DFT results

Calculations on ScIn2S4 (space group C2/m) with r²SCAN+rVV10 yield a density ρ of 4.15 g cm⁻³, an energy above the convex hull of competing phases of 71 meV atom⁻¹ and an atomization energy per atom of 4.31 eV/atom.